Computed values

formula  case  method  remark  result
Ru(CH2CHCHCH2)(CO)3* → Ru(CH2CHCHCH)(CO)3* + H* on Ru(0001) already carrying 7.5 × 10¹⁴ NH/cm²  surface cell area 1.59 nm²  harmonic transition-state theory on rev-vdW-DF2  this method missed its lab check on clean surfaces' barriers; the layer has a lower arrangement that the search missed; may be too fast, as any rise to the separated fragments isn't counted  log10(sr) at 300 °C, with sr the reactive sticking coefficient without blocking by the layer 0.0
*Si2H6 → *SiH3SiH2 + *H on Mo(321) predosed with silicon to 5.4 atoms nm⁻²  surface cell area 1.11 nm²  harmonic transition-state theory on RPBE//rev-vdW-DF2  -  log10 of the reactive sticking probability at 300 °C 0.0